First-principles data

formula & symmetry & system & method & remark & result & measured \\
\hline
tungsten disilicide & No. 139 & (112) facet, outer planes as cut: Si/W/Si/Si at depths of 0.0/0.7/1.3/2.0 Å, axes: 3.2 × 3.2 × 7.9 Å & rev-vdW-DF2 & not checked against measurements & WF 4.9 eV & WSi2 (I4/mmm): work function = 4.7 eV (approximate mid-value of reported values) \\
InGaZnO₄ in the amorphous phase & - & O atom (bonded to 3 In and 1 Ga; 2.77 Å from the defect) at an O vacancy holding one H (charge +1; as H on metal; the missing O was bonded to 2 Ga and 1 Zn; nearest metals Ga at 1.9 Å, Zn at 2.4 Å, Ga at 2.9 Å, Ga at 3.0 Å and In at 3.5 Å) & r²SCAN & not checked against measurements; a learned potential made the glass; without the cell's charged background, about 0.2 eV higher per unit of positive charge; with the core hole its sign may differ & O 1s binding energy shift in the initial-state approximation, relative to the O mean in the pristine film -0.29 eV; O 1s binding energy shift without final-state effects, relative to the same atom in the absence of the defect -0.14 eV & - \\